First-principles data

| Crystal | Space group | System | Functional | Remark | Result |
|---|---|---|---|---|---|
| tetragonal WSiC₂ | I4̄2d, no. 122 | under biaxial strain of +2% in the (001) plane | PBEsol | - | a-axis lattice constant 4.716 Å; lattice parameter c 8.440 Å; density 8.349 g/cm^3; average nearest-neighbour interatomic distance 1.939 Å; shortest Si–X distance (X in the first shell) 1.902 Å; d_max from Si to its first coordination shell 1.902 Å |
| rhombohedral Co₆Nb₇ | R3̄m, no. 166 | - | PBEsol | - | a-axis lattice constant 4.915 Å; lattice parameter c 25.76 Å; density 9.281 g/cm^3; average nearest-neighbour interatomic distance 2.515 Å; shortest Nb–X distance (X in the first shell) 2.489 Å; d_max from Nb to its first coordination shell 3.122 Å |
| CrMoN2 | P-3m1 | +1.2% biaxial strain in the (0001) plane | PBE | doubtful | a-axis lattice constant 2.830 Å; lattice parameter c 5.365 Å; density 7.850 g/cm^3; average nearest-neighbour interatomic distance 2.085 Å; shortest N–X distance (X in the first shell) 2.055 Å; d_max from N to its first coordination shell 2.176 Å |
| cubic NbAlPbLaO₆ | F4̄3m, no. 216 | - | r²SCAN | - | a-axis lattice constant 7.849 Å; density 7.721 g/cm^3; average nearest-neighbour interatomic distance 2.088 Å; shortest Nb–X distance (X in the first shell) 2.024 Å; d_max from Nb to its first coordination shell 2.024 Å |